[SevenNet-0 (machine-learned potential)] Ti₄RhCu₃ [P4mm, #99]: V/N = 15 Å³/atom
[LDA] Ga₄Al₃PAs₆ [R3m, #160], uniaxial [0001] strain of +3%: calculated minimum direct band gap = 0.538 eV